First-principles data

With r2SCAN+U, we obtain for BiFeO3 (R-3) a m*_DOS (electrons) of 7.0 m0, a CB effective density of states at 300 K of 4.7e+20 cm⁻³, an energy difference from the first conduction band to the next with the same spin of 0.02 eV, an effective mass (holes) of 5.1 m0, a m*_DOS,h of 5.8 m0 and an effective valence band density of states (300 K) of 3.5e+20 cm⁻³.